Simulation summary

formula	case	functional	remark	result
clean m-ZrO2(-111)	surface Zr atom (bonded to 5 O, and to F of the adsorbate; 1.0 Å below the adsorbate-free surface's top heavy atom) beside reacted NF3 (split into NO (with O from the slab, with no bond to the surface) and 3 × F (on Zr)), coverage = 0.75/nm2	HSE06 ΔSCF on r2SCAN+rVV10 geometries	its lab check passed, but had no case like this; other products may be lower; less sure for a transition metal in a compound	zirconium 3d5/2 core-electron binding energy shift (ΔCEBE) from the same level in the substrate 0.44 eV
the (212) twin boundary in C11b WSi2	-	PBEsol + Landauer transport	the same calculation in r2SCAN missed its lab check on pure metals' clean boundaries; sensitive to the cell, as the crystal has few channels	specific resistance (resistance × area) 14.3 fΩ m²; mean electron reflectance 68.6 %; Landauer–Büttiker conductance per unit area 0.04800 ×10¹⁵ S/m²
(Ca, Ge)-codoped w-GaN with Ca on 8.33% and Ge on 8.33% of cation sites	relaxed lattice parameters and positions (zero stress), one Ga40Ca4Ge4N48 SQS, no configurational averaging	HSE06	not checked against measurements	ε⊥^S (static, E ⊥ c) 9.74; static k value along c at fixed strain 10.76
wurtzite AlN with Y on 8.33% of the cation sites, with the dopants confined to every second basal plane	stress-free, Al44Y4N48 cell	HSE06 on r2SCAN+rVV10 geometries	this method missed its lab check	calculated band gap Eg (counting any defect levels) 5.0 eV